First-principles data

* m-ZrO2 (110) slab in vacuum (P21/c, 8 cation layers), after adsorption of 4 H2O per 39 Å² on each of the two surfaces: r2SCAN on r2SCAN+rVV10 geometries (remark: not checked against measurements; some molecules are loosely bound and turn easily; sensitive to the arrangement of H) magnitude of the difference between its faces' vacuum levels 0.00 eV
* substrate-free HfO2 film 5 cation layers thick, cut parallel to the (101) plane of the tetragonal P42/nmc crystal, hkl in the 3.6 × 3.6 × 5.2 Å cell setting, 5 H2O/45 Å² adsorbed on each face: LDA on r2SCAN+rVV10 geometries (remark: not checked against measurements; it may have no barrier to the lower form; some molecules are loosely bound and turn easily; sensitive to the arrangement of H; only metastable) magnitude of the difference between its faces' vacuum levels 0.00 eV